With r2SCAN meta-GGA, we obtain for AlAg5 [P4/mmm, tetragonal] a DOS within ~0.4 eV of E_F of 0.270 states/eV per atom.
Calculations on a (100)-oriented surface of BiLaO2Te [I4mm, tetragonal] (8.1 Å slab) with WC yield a valence band maximum below the vacuum level of 3.93 eV.
With DFT (PBEsol), we obtain for a neutral vacant Cl site (4-fold site) in Sc4BBrCl4 [C2/m, monoclinic] (30 atoms per supercell, pure elements as reference) an E_form of 4.38 eV.
Calculations on a freestanding sheet of Mo2WSn2S10 [Cm, monoclinic] (layer number N = 1) with r²SCAN+D3(BJ) yield a heat of formation of -0.52 eV per atom.
Calculations on a Bi substitutional on Cd in chalcopyrite CdGeAs2 [I-42d, tetragonal] (1 out of 8) with r2SCAN meta-GGA (remark: doubtful) yield a substitution energy of 2.04 eV.
Calculations on Cr substituting for Nb in NbAu2 [P6/mmm] (1 in 9) with MVS yield a DOS within ~0.4 eV of E_F of 0.422 states/eV per atom, a near-E_F spin polarization of 11.36 %, a net spin magnetization integrated over the cell of 3.174 μB and a largest local magnetic moment (spin contribution) of 3.823 μB.
Calculations on a Se substitutional on S (site 4 of 5) in Ga8Te3S5 [P1, triclinic] (1 out of 10) with PET-OMat-S+D3(BJ) (machine-learned potential) yield a substitution energy of 0.21 eV.
Calculations on neutral antisite Mg on the Ag sublattice in ZnAgMgSr [R3m, rhombohedral] (32 atoms per supercell, pure elements as reference) with SG4 (remark: doubtful: it includes the strain energy of another functional's geometry) yield an E_form of 0.57 eV.
Calculations on a sheet of InGa3TeSe3 [Cm] (2 layers) with r²SCAN+D3(BJ) yield a cleavage energy E_cl of 0.25 J m⁻².
With DFT (PBEsol), we obtain for an O substitutional on N in Hf2CN [I4_1/amd, tetragonal] (1 out of 8) a substitution energy of -1.40 eV.
Experimentally, ZnS (phase not stated) has an electron affinity of 3.9 eV (300 K). With r2SCAN meta-GGA, we obtain for a (11-20)-oriented surface of 15R-ZnS (7.6 Å slab) a conduction band minimum below the vacuum level of 3.26 eV.
With HSE06 hybrid DFT, we obtain for a Re substitutional on Ta (next to 3 N and 3 O) in gamma-TaNO (1 out of 12) a lattice parameter along the a axis of 12.97 Å, a b lattice parameter of 3.864 Å, a cell parameter along the c axis of 6.688 Å, a mean distance between the dopant and its 6 nearest neighbours of 2.019 Å and a relative change in volume per atom of -0.201 %.
When Si0.5Ge0.5 (alloy, amorphous) is measured, the optical gap is 1.45 eV (film, hydrogenated a-Si,Ge:H, about 50 at.% Ge, glow discharge, Tauc plot). Calculations on As substituting for Ge (site 1 of 3) in SiGe [P-6m2] (1 in 24) with HSE06 hybrid DFT yield a calculated largest gap near E_F of 0.243 eV and a calculated E_gap (HOMO-LUMO) of 0.000 eV.
With optB88-vdW, we obtain for a neutral vacant Cu site (site 2 of 3) in Sn3AlCu4La2 [P-4m2, tetragonal] (30 atoms per supercell, pure elements as reference) (remark: doubtful: it includes the strain energy of another functional's geometry) an E_form of 0.47 eV.
With DFT (PBEsol), we obtain for Mg2NH [Fd-3m] a volume per atom of 11.1 A^3/atom.
Calculations on a (11-20)-oriented surface of HgCd2MgTe4 [R3m, rhombohedral] (4.6 Å slab) with r2SCAN meta-GGA yield a valence band maximum below the vacuum level of 5.61 eV.
Calculations on CoCuS2 [R-3m, rhombohedral] with r²SCAN+rVV10 yield a direction-averaged hole mass m_h (harmonic mean) of 0.912 m_e.
With r²SCAN+D3(BJ), we obtain for the (001) surface of Mg6Pt5Ag [P2/m] (20.5 Å film) a vacuum work function of 4.27 eV.
With DFT (PBEsol), we obtain for FeMn3B4 [Pc, monoclinic] a mean Mn–neighbor distance (7 nearest neighbors) of 2.148 Å and a mean Fe–neighbor distance (7 nearest neighbors) of 2.153 Å.
With MACE-MPA-0 (machine-learned potential), we obtain for Al5Ni3Co2 [C2/m, monoclinic] a K_0 of 176 GPa.
Calculations on the (100) surface of HfAu4Ga [Cmmm] (9.8 Å film) with r2SCAN meta-GGA yield a vacuum work function of 4.89 eV.
Calculations on In2Ba3Ge2 [Immm, orthorhombic] with PET-OMat-S (machine-learned potential) yield a volume per atom of 35.5 A^3/atom.
With HSE06 hybrid DFT, we obtain for a neutral interstitial B atom in InAuMg2 [P4/mmm, tetragonal] (32 atoms per supercell, pure elements as reference) (remark: doubtful: it includes the strain energy of another functional's geometry) an E_form of 2.40 eV.
With r²SCAN+rVV10, we obtain for a (110)-oriented surface of Ag4CoSc5 [P4/mmm, tetragonal] (4.6 Å slab) a calculated VBM–CBM gap of 0.00 eV.